ordered Mg₀.₄Cd₀.₆Se (space group Cm), As atom occupying a Se lattice site (As_Se) (site 1 of 5), 1 of 15 replaced
functional: GGA-PBEsol
remark: doubtful
net spin magnetisation per cell: 0.090 μB
largest on-site spin moment: 0.022 μB

stannite copper cadmium germanium selenide, Bi atom occupying a Cd lattice site (Bi_Cd), 1 of 5 replaced
functional: r2SCAN meta-GGA
net spin magnetisation per cell: 0.926 μB
largest on-site spin moment: 0.208 μB

Gd2Cl3 (space group C2/m), neutral Gd vacancy (5-fold site), 30-atom cell
functional: r2SCAN meta-GGA
net spin magnetisation per cell: 80 μB
largest on-site spin moment: 7.162 μB

beta-selenium dioxide, Fe atom occupying a Se lattice site (Fe_Se) (site 1 of 2), doped with 12.5% iron
functional: r2SCAN meta-GGA
net spin magnetisation per cell: 4 μB
largest on-site spin moment: 3.402 μB